We ran HSE06 on Na3CeSn2Se6 (space group C2/m, No. 12) and found that its max. abs. magnetic moment per Ce atom (within atomic spheres) is 0.99 μ_B.
When CuAgAuGa (space group F-43m) is calculated with r2SCAN, the mean atomic volume is 15.3 Å³ per atom.
When CoPdZn2 (space group P4/mmm, No. 123) is calculated with r2SCAN, the Co 3d projected DOS at the Fermi level (states/eV per Co atom) is 0.33, the Pd 4d projected DOS at the Fermi level (states/eV per Pd atom) is 0.19 and the Zn 3d projected DOS at the Fermi level (states/eV per Zn atom) is 0.008.
We ran r2SCAN on Pt5InSb (space group P4/mmm, No. 123) and found that its mean net atomic charge of Pt from Bader analysis is -0.42 e, its mean net atomic charge of In from Bader analysis is 1.17 e and its mean net atomic charge of Sb from Bader analysis is 0.94 e.